formula & space group & system & method & remark & E_form [eV] \\
\hline
PtRuNa4Sb4 & P-1 & V_Sb[0] center, pure-element reservoirs, 30-atom supercell & BLYP & doubtful: it includes the strain energy of another functional's geometry & 0.7 \\
AlBAsSb & R3m & Al_B[0] center, pure-element reservoirs, 28-atom supercell & DFT-r2SCAN & - & -2.6 \\